Simulation summary

rock-salt YS
functional: r2SCAN+rVV10
plasma frequency for light polarized along a: 6.99 eV
ħω_p,b: 6.99 eV
plasma frequency ωp along c: 6.99 eV
plasma frequency maximized over polarization directions: 6.99 eV

MoTe2 (P21/m)
functional: r2SCAN+rVV10
plasma frequency for light polarized along a: 1.08 eV
ħω_p,b: 1.18 eV
plasma frequency ωp along c: 0.79 eV
plasma frequency maximized over polarization directions: 1.18 eV